DFT results

formula, symmetry, case, functional, result
cubic CeO2, -, (001) in-plane biaxial strain of -0.75%, DFT (PBEsol), energy relative to the unstrained structure 2.116 meV/atom; average in-plane stress (tensile positive) -3.068 GPa
delafossite AgInO2, R-3m, +1% biaxial strain in the (0001) plane, PET-MAD-S 1.6+D3(BJ) (machine-learned potential), energy relative to the unstrained structure 1.785 meV/atom; average in-plane stress (tensile positive) 1.930 GPa
Ga3NP2, I-4m2, -0.75% biaxial strain in the (001) plane, DFT (PBEsol), energy relative to the unstrained structure 1.309 meV/atom
rock-salt NaBr, Fm-3m, -2% uniaxial strain along [001], DFT (PBEsol), energy relative to the unstrained structure 1.945 meV/atom; longitudinal stress in uniaxial tension (+) or compression (−) -0.999 GPa
K2S, "Fm-3m, cubic", "+3% strain along the [111] axis, no transverse cell relaxation", DFT (PBEsol), energy relative to the unstrained structure 2.649 meV/atom; longitudinal stress in uniaxial tension (+) or compression (−) 0.883 GPa
SiGe, Pmma, -1.5% biaxial strain in the (001) plane, DFT (PBE), energy relative to the unstrained structure 4.644 meV/atom; average in-plane stress (tensile positive) -2.265 GPa
cubic BP, -, +0.5% uniaxial deformation along [111], GFN1-xTB (tight binding), energy relative to the unstrained structure 0.334 meV/atom; longitudinal stress in uniaxial tension (+) or compression (−) 1.791 GPa
cubic InP, "F-43m, cubic", "+2% (111) biaxial strain, out-of-plane dimension fixed", DFT-LDA, energy relative to the unstrained structure 10.20 meV/atom; average in-plane stress (tensile positive) 3.132 GPa
layered LiRhO2, R-3m, "-3% biaxial strain in the (0001) plane, other dimensions held", DFT (PBE), energy relative to the unstrained structure 19.48 meV/atom; average in-plane stress (tensile positive) -11.08 GPa
B2NP, P-4m2, +0.5% uniaxial strain along [001], r2SCAN meta-GGA, energy relative to the unstrained structure 0.291 meV/atom; longitudinal stress in uniaxial tension (+) or compression (−) 2.398 GPa
InAl2P2As, "I-4m2, tetragonal", (001) in-plane biaxial strain of +3%, GFN1-xTB (tight binding), energy relative to the unstrained structure 8.416 meV/atom; average in-plane stress (tensile positive) 1.901 GPa
omega-phase Ti, -, -1% uniaxial deformation along [1-100], GFN1-xTB (tight binding), energy relative to the unstrained structure 0.721 meV/atom; longitudinal stress in uniaxial tension (+) or compression (−) -1.713 GPa
B3N2P, "I-4m2, tetragonal", (100) in-plane biaxial strain of +1%, AM05, energy relative to the unstrained structure 3.115 meV/atom; average in-plane stress (tensile positive) 6.789 GPa
gamma-VH2, -, (001) in-plane biaxial strain of -1%, PET-OMat-S (machine-learned potential), energy relative to the unstrained structure 1.006 meV/atom; average in-plane stress (tensile positive) -2.596 GPa
ZrSiC2, "R3m, rhombohedral", +0.75% uniaxial deformation along [0001], SevenNet-l3i5 (machine-learned potential), energy relative to the unstrained structure 0.551 meV/atom; longitudinal stress in uniaxial tension (+) or compression (−) 1.706 GPa
α-Mg, -, (0001) in-plane biaxial strain of -1.5%, MEAM (force field), energy relative to the unstrained structure 2.621 meV/atom; average in-plane stress (tensile positive) -1.251 GPa
AlB3N4, "P-43m, cubic", sheared by +2.25% between the [110] and [001] axes, GFN1-xTB (tight binding), energy relative to the unstrained structure 2.458 meV/atom; shear stress component 4.836 GPa
MgZnO2, "P3m1, trigonal", (0001) in-plane biaxial strain of -2%, PET-OMat-S (machine-learned potential), energy relative to the unstrained structure 6.372 meV/atom; average in-plane stress (tensile positive) -4.219 GPa
B2AsSb, "R3m, rhombohedral", +1.5% uniaxial deformation along [0001], MACE-MPA-0 (machine-learned potential), energy relative to the unstrained structure 2.084 meV/atom; longitudinal stress in uniaxial tension (+) or compression (−) 2.764 GPa
zinc-blende BeTe, -, (001) in-plane biaxial strain of +0.8%, GFN1-xTB (tight binding), energy relative to the unstrained structure 1.294 meV/atom; average in-plane stress (tensile positive) 1.212 GPa
NaNO2, Imm2, +2.25% shear strain between [010] and [100], r2SCAN meta-GGA, energy relative to the unstrained structure 0.202 meV/atom; shear stress component 0.209 GPa
moissanite-6H (SiC), -, +1.6% uniaxial deformation along [0001], PET-OMAD-S (machine-learned potential), energy relative to the unstrained structure 4.162 meV/atom; longitudinal stress in uniaxial tension (+) or compression (−) 7.918 GPa
B2NAs, "P-4m2, tetragonal", +3% uniaxial deformation along [110], revTPSS, energy relative to the unstrained structure 8.519 meV/atom; longitudinal stress in uniaxial tension (+) or compression (−) 9.818 GPa
β-Sn, I41/amd, "+2.4% biaxial strain in the (001) plane, other dimensions held", PET-OMAD-S (machine-learned potential), energy relative to the unstrained structure 11.28 meV/atom; average in-plane stress (tensile positive) 2.714 GPa